cubic elemental silicon (Si) (Fd-3m) (under a constant hydrostatic tension of 2 GPa, in tension along [111], other stresses relaxed, stress and strain counted from the hydrostatic state) was studied in DFT (PBEsol), where its true stress in tension at 1% strain equals 1.67 GPa, its true stress in tension at 2.5% strain equals 4.11 GPa, its true stress in tension at 5% strain equals 7.91 GPa, its true stress in tension at 7.5% strain equals 11.3 GPa, its true stress in tension at 10% strain equals 14.1 GPa and its true stress in tension at 12.5% strain equals 16.3 GPa. Within RPBE, hexagonal aluminium nitride (AlN) (P6_3mc) (wurtzite structure, under a constant hydrostatic pressure of 4 GPa, in tension along [2-1-10], other stresses relaxed, stress and strain counted from the hydrostatic state) is found to have a true stress in tension at 15% strain of 31.8 GPa, a true stress in tension at 16.2% strain of 32.3 GPa and a true stress in tension at 17.5% strain of 31.8 GPa. Within DFT (r2SCAN), cubic platinum dialuminide (PtAl2) (Fm-3m) (fluorite-type structure, in tension along [100], other stresses relaxed) (remark: past the first instability in r2SCAN) is found to have a true stress in tension at 55% strain of 39.0 GPa, a true stress in tension at 57.5% strain of 38.8 GPa, a true stress in tension at 60% strain of 38.4 GPa and a true stress in tension at 62.5% strain of 37.7 GPa. SiC (P63mc) (4H polytype, in uniaxial strain normal to (0001), lateral lattice held) was studied in DFT (r2SCAN), where its true stress in tension at 16.5% strain equals 47.2 GPa and its true stress in tension at 18% strain equals 45.3 GPa. Within RPBE, an ordered alloy formed by replacing 1 out of every 8 As atoms with P in gallium monoarsenide (GaAs) (F-43m) (neutral Ga8As7P cell of symmetry F-43m, in tension along [111], other stresses relaxed) is found to have a true stress in tension at 14% strain of 9.82 GPa, a true stress in tension at 15% strain of 9.79 GPa, a true stress in tension at 16.2% strain of 9.49 GPa and a true stress in tension at 17.5% strain of 8.98 GPa. cubic carbon (C) (Fd-3m) (under a constant hydrostatic pressure of 4 GPa, in tension along [100], other stresses relaxed, stress and strain counted from the hydrostatic state) was studied in DFT (PBEsol), where its true stress in tension at 1% strain equals 10.5 GPa, its true stress in tension at 2.5% strain equals 25.9 GPa, its true stress in tension at 5% strain equals 50.8 GPa, its true stress in tension at 7.5% strain equals 74.4 GPa, its true stress in tension at 10% strain equals 96.6 GPa and its true stress in tension at 12.5% strain equals 117.3 GPa. cubic scandium trialuminide (Al3Sc) (Pm-3m) (L12 structure, in tension along [100], other stresses relaxed) was studied in DFT (r2SCAN) (remark: past the first instability in r2SCAN), where its true stress in tension at 15% strain equals 16.0 GPa, its true stress in tension at 17.5% strain equals 16.8 GPa, its true stress in tension at 20% strain equals 17.7 GPa, its true stress in tension at 22.5% strain equals 18.5 GPa, its true stress in tension at 25% strain equals 19.0 GPa and its true stress in tension at 27.5% strain equals 19.4 GPa. cubic copper (Cu) (Fm-3m) (in uniaxial strain normal to (110), lateral lattice held) was studied in DFT (PBEsol) (remark: past the first instability in r2SCAN), where its true stress in tension at 33% strain equals 23.3 GPa, its true stress in tension at 36% strain equals 23.5 GPa, its true stress in tension at 39% strain equals 23.6 GPa, its true stress in tension at 42% strain equals 23.6 GPa, its true stress in tension at 45% strain equals 23.6 GPa and its true stress in tension at 48% strain equals 23.6 GPa. Within RPBE, InP (F-43m) (in tension along [221], other stresses relaxed) is found to have a true stress in tension at 1% strain of 0.87 GPa, a true stress in tension at 2.5% strain of 2.14 GPa, a true stress in tension at 5% strain of 4.09 GPa, a true stress in tension at 7.5% strain of 5.79 GPa, a true stress in tension at 10% strain of 7.21 GPa and a true stress in tension at 12.5% strain of 8.32 GPa. Within RPBE, W (Im-3m) (in tension along [211], other stresses relaxed) is found to have a true stress in tension at 15% strain of 28.4 GPa, a true stress in tension at 17.5% strain of 28.1 GPa and a true stress in tension at 20% strain of 21.7 GPa. cubic cobalt disilicide (CoSi2) (Fm-3m) (fluorite-type structure, in tension along [111], other stresses relaxed) was studied in RPBE, where its true stress in tension at 22.5% strain equals 27.1 GPa. Within RPBE, tetragonal moly disilicide (MoSi2) (I4/mmm) (C11b structure, in tension along [111], other stresses relaxed) is found to have a true stress in tension at 1% strain of 4.33 GPa, a true stress in tension at 2.5% strain of 10.3 GPa, a true stress in tension at 5% strain of 18.5 GPa, a true stress in tension at 7.5% strain of 24.8 GPa and a true stress in tension at 10% strain of 29.6 GPa. Rh (Fm-3m) (in tension along [100], other stresses relaxed) was studied in DFT (PBEsol) (remark: past the first instability in r2SCAN), where its true stress in tension at 27.5% strain equals 39.9 GPa, its true stress in tension at 30% strain equals 40.3 GPa, its true stress in tension at 32.5% strain equals 40.3 GPa, its true stress in tension at 35% strain equals 39.9 GPa and its true stress in tension at 37.5% strain equals 39.3 GPa. tetragonal tungsten silicide (WSi2) (I4/mmm) (C11b structure, in uniaxial strain normal to (100), lateral lattice held) was studied in DFT (PBEsol) (remark: past the first instability in r2SCAN), where its true stress in tension at 18% strain equals 43.4 GPa, its true stress in tension at 21% strain equals 43.8 GPa, its true stress in tension at 24% strain equals 43.6 GPa, its true stress in tension at 27% strain equals 43.1 GPa and its true stress in tension at 30% strain equals 42.6 GPa. Within DFT (r2SCAN), orthorhombic titanium disilicide (TiSi2) (Fddd) (C54 structure, axes b < a < c, in tension along [110], other stresses relaxed) is found to have a true stress in tension at 14% strain of 22.9 GPa, a true stress in tension at 14.6% strain of 23.0 GPa, a true stress in tension at 15% strain of 22.8 GPa, a true stress in tension at 15.3% strain of 22.8 GPa, a true stress in tension at 15.6% strain of 22.0 GPa and a true stress in tension at 16.2% strain of 21.2 GPa. Within DFT (r2SCAN), hexagonal trisilicon tetranitride (Si3N4) (P6_3/m) (β-Si3N4-type structure, in uniaxial strain normal to (10-10), lateral lattice held) is found to have a true stress in tension at 1.2% strain of 5.24 GPa, a true stress in tension at 3% strain of 12.9 GPa, a true stress in tension at 6% strain of 24.8 GPa, a true stress in tension at 9% strain of 35.6 GPa, a true stress in tension at 12% strain of 44.9 GPa and a true stress in tension at 15% strain of 52.4 GPa. Within DFT (PBEsol), tetragonal titanium monoaluminide (TiAl) (P4/mmm) (L10 structure, in tension along [001], other stresses relaxed) is found to have a true stress in tension at 15% strain of 17.4 GPa and a true stress in tension at 17.5% strain of 20.2 GPa. An ordered alloy formed by replacing 1 out of every 2 Ga atoms with In in gallium mononitride (GaN) (P6_3mc) (wurtzite structure, neutral GaInN2 cell of symmetry P3m1, In fills whole (0001) planes, in tension along [0001], other stresses relaxed) was studied in DFT (r2SCAN), where its true stress in tension at 1% strain equals 2.69 GPa, its true stress in tension at 2.5% strain equals 6.83 GPa, its true stress in tension at 5% strain equals 13.6 GPa, its true stress in tension at 7.5% strain equals 19.8 GPa, its true stress in tension at 10% strain equals 25.0 GPa and its true stress in tension at 12.5% strain equals 28.7 GPa. hexagonal elemental ruthenium (Ru) (P6_3/mmc) (in tension along [10-11], other stresses relaxed) was studied in RPBE, where its true stress in tension at 1% strain equals 4.40 GPa, its true stress in tension at 2.5% strain equals 10.5 GPa, its true stress in tension at 5% strain equals 18.8 GPa, its true stress in tension at 7.5% strain equals 24.2 GPa, its true stress in tension at 8.8% strain equals 25.6 GPa and its true stress in tension at 9.6% strain equals 26.1 GPa. Within RPBE, cubic molybdenum (Mo) (Im-3m) (in tension along [100], other stresses relaxed) is found to have a true stress in tension at 1% strain of 3.58 GPa, a true stress in tension at 2.5% strain of 8.64 GPa, a true stress in tension at 5% strain of 16.0 GPa, a true stress in tension at 7.5% strain of 21.7 GPa, a true stress in tension at 10% strain of 25.8 GPa and a true stress in tension at 11.2% strain of 26.9 GPa. cubic cadmium(II) telluride (CdTe) (F-43m) (in tension along [100], other stresses relaxed) was studied in DFT (PBEsol), where its true stress in tension at 1% strain equals 0.25 GPa, its true stress in tension at 2.5% strain equals 0.63 GPa, its true stress in tension at 5% strain equals 1.36 GPa, its true stress in tension at 7.5% strain equals 2.14 GPa, its true stress in tension at 10% strain equals 2.99 GPa and its true stress in tension at 12.5% strain equals 3.89 GPa. Within DFT (PBEsol), monoclinic hafnium dioxide (HfO2) (P2_1/c) (baddeleyite structure, axes a < b < c, β = 100°, in tension along [100], other stresses relaxed) is found to have a true stress in tension at 1% strain of 2.30 GPa, a true stress in tension at 2.5% strain of 5.91 GPa, a true stress in tension at 5% strain of 12.2 GPa, a true stress in tension at 7.5% strain of 18.2 GPa, a true stress in tension at 8.8% strain of 21.1 GPa and a true stress in tension at 10% strain of 23.9 GPa. Within DFT (r2SCAN), cubic ruthenium monoaluminide (RuAl) (Pm-3m) (in uniaxial strain normal to (110), lateral lattice held) (remark: run without spin, though a magnetic state lies lower at the highest stress) is found to have a true stress in tension at 1.2% strain of 4.46 GPa, a true stress in tension at 3% strain of 10.4 GPa, a true stress in tension at 6% strain of 18.7 GPa, a true stress in tension at 9% strain of 25.2 GPa, a true stress in tension at 12% strain of 30.2 GPa and a true stress in tension at 15% strain of 33.9 GPa. Within RPBE, cubic strontium titanium oxide (SrTiO3) (Pm-3m) (cubic perovskite structure, in tension along [100], other stresses relaxed) (remark: in r2SCAN the structure is unstable, or nearly so, even before it's strained) is found to have a true stress in tension at 15% strain of 17.2 GPa, a true stress in tension at 17.5% strain of 17.9 GPa, a true stress in tension at 20% strain of 18.3 GPa, a true stress in tension at 22.5% strain of 18.5 GPa, a true stress in tension at 25% strain of 18.4 GPa and a true stress in tension at 27.5% strain of 18.1 GPa.